{"formula": "aluminum arsenide (AlAs)", "case": "(110)-oriented surface, 6.1 Å thick film", "xc": "DFT-PBE", "electron affinity [eV]": 5.0, "measured": "AlAs (F-43m): electron affinity = 3.5 eV (approximate value)"}
{"formula": "Sb2SeTe2", "sg": "R3m", "case": "sheet, 2 layers", "xc": "r2SCAN+D3(BJ)", "remark": "doubtful", "electron affinity [eV]": 4.0}
{"formula": "hexagonal potassium phosphide (K3P)", "sg": "#194", "case": "(0001)-oriented surface, 10.1 Å thick film", "xc": "revPBE+D3(BJ)", "electron affinity [eV]": 1.6}
{"formula": "tetragonal niobium nitride (NbN)", "sg": "#109", "case": "(110)-oriented surface, 5.1 Å thick film", "xc": "DFT-PBE", "electron affinity [eV]": 2.8}
{"formula": "calcium aluminum silicide (CaAl2Si2)", "case": "(11-20)-oriented film, around 8 Å in thickness", "xc": "DFT-PBEsol", "electron affinity [eV]": 3.4}
{"formula": "wurtzite CuCl (11-20)", "case": "5.7 Å thick film", "xc": "PBE+D3(BJ)", "electron affinity [eV]": 2.8}
{"formula": "monoclinic SnGeSb4Se8", "sg": "#12", "case": "2D sheet, 2-layer", "xc": "rVV10", "electron affinity [eV]": 5.1}
{"formula": "rhombohedral BeGeAs2 (11-20)", "sg": "#160", "case": "3.8 Å thick film", "xc": "DFT (LDA)", "electron affinity [eV]": 4.7}
{"formula": "trigonal Mg3SSeTe (11-20)", "sg": "#156", "case": "6.4 Å thick film", "xc": "DFT-r2SCAN", "electron affinity [eV]": 2.9}
{"formula": "α-HGaO2 (010)", "case": "6.0 Å thick film", "xc": "DFT-PBEsol", "electron affinity [eV]": 4.5}
{"formula": "tetragonal hafnium oxide (HfO2)", "sg": "#137", "case": "(100)-oriented surface, 14.1 Å thick film", "xc": "HSE06@PBE", "electron affinity [eV]": 1.5, "measured": "HfO2 (phase not stated): electron affinity = 2.5 eV"}
{"formula": "thortveitite-type Mg2As2O7", "sg": "C2/m", "case": "(110) surface, 15.5 Å film", "xc": "PBE+D3(BJ)", "remark": "doubtful: the cells may differ in a second way, such as a distortion that only some of them made, so their differences needn't come from the stated change", "electron affinity [eV]": 4.7}